DFT results

* Sr2STe (R-3m): r²SCAN lowest optical phonon at the zone centre (negative if imaginary) 97.25 cm⁻¹, mean lattice thermal conductivity at 300 K 3.905 W/(m K), lattice thermal conductivity across the c axis at 300 K 3.650 W/(m K), lattice thermal conductivity along the c axis at 300 K 4.415 W/(m K), mean lattice thermal conductivity at 300 K with a single isotope of each element 3.962 W/(m K)
* O3 Sr2 Zn1 (Imm2, orthorhombic): r²SCAN mean lattice thermal conductivity at 300 K 4.963 W/(m K), mean lattice thermal conductivity at 300 K with a single isotope of each element 4.988 W/(m K)
* As2 Cd1 Mg1 P2 Sr4 (Pm, monoclinic): LDA volume 26.6 Å³/atom
* O6 Se1 Sn1 Sr1 (P312, trigonal): PBE0-1/3 theoretical smallest direct gap 6.225 eV, shear modulus (Hill average) 54.05 GPa, Young's modulus (Hill average) 139.6 GPa, elastic constant C11 260.0 GPa, elastic constant C12 123.0 GPa, elastic constant C13 53.51 GPa
* O2 Sn1 V1 (R-3m, rhombohedral): PBEsol lowest optical phonon at the zone centre (negative if imaginary) 55.37 cm⁻¹
* Au1 Mo1 Zr2 (Fm-3m, cubic), with the lattice vectors of Ti2MoAu: LDA theoretical band gap 0.00 eV
* P2Te2S (R-3m): vdW-DF-C09 lowest optical phonon at the zone centre (negative if imaginary) 66.43 cm⁻¹
* Sn3S2Se2Te2 (P3m1): LDA energy of formation -0.26 eV/atom
* Bi2 Br1 Cl2 I3 (P1, triclinic): HLE16 (remark: doubtful) hole mass (harmonic mean over directions) 1.635 m_e
* Li1 Sb3 Si2 (Imm2, orthorhombic): HISS (remark: without LO-TO splitting) top optical phonon 406 cm-1
* ordered Mg0.5Cd0.5O (R3m, rhombohedral): LDA (remark: doubtful: it includes the strain energy of another functional's geometry) energy relative to the R-3m structure 104.1 meV/atom
* Br1 O4 Sb2 Tl1 (P4/mmm, tetragonal): vdW-DF theoretical smallest direct gap 1.623 eV
* ZrNbZn (I4mm): r²SCAN (remark: doubtful) density of states within about 0.2 eV of the Fermi level 0.960 states/eV per atom, mean Fermi velocity 2.992 10⁵ m/s
* Al1 La3 O1 (Pm-3m, cubic): r²SCAN+D3(BJ) volume 25.2 Å³/atom
* Au4 In1 La1 (F-43m, cubic): PBEsol energy of formation -0.50 eV/atom
* Hf1 S6 Sn2 (R-3, rhombohedral), under an applied pressure of 1.5 GPa: r²SCAN+D3(BJ) change in volume -4.520 %
* In1 Mg1 Ru1 (Pmmm, orthorhombic): r²SCAN-L volume 20.5 Å³/atom
* Ni2 Ta1 (P6/mmm, hexagonal), with the lattice vectors of MoNi2: HISS density of states within about 0.2 eV of the Fermi level 0.658 states/eV per atom, spin polarisation near the Fermi level -15.17 %, largest spin moment on one atom 0.299 μB
* Ga1 Nb1 O4 (Cmcm, orthorhombic), with the lattice vectors of LuNbO4: r²SCAN theoretical smallest direct gap 3.515 eV
* Ba1 P2 Pd2 (P4/mmm, tetragonal): PBEsol density of states within about 0.2 eV of the Fermi level 0.375 states/eV per atom, Drude plasma energy (mean over directions) 4.223 eV, Drude plasma energy (in the basal plane) 4.713 eV, Drude plasma energy (along c) 3.011 eV, resistivity times mean free path, ρλ (mean over directions) 21.76 10⁻¹⁶ Ω m², resistivity times mean free path, ρλ (in the basal plane) 17.87 10⁻¹⁶ Ω m²
* As2 Ba3 (P-3m1, trigonal): PBEsol volume 36.5 Å³/atom
* Rh2 Ti1 (Cmmm, orthorhombic), ε_biax = +0.5% in the (001) plane: HSE06 volume 14.1 Å³/atom
* C4 Si2 Ta1 W1 (P3m1, trigonal): HSE06 volume 11.7 Å³/atom
* AuAgF6 (R-3): r²SCAN energy of formation -1.20 eV/atom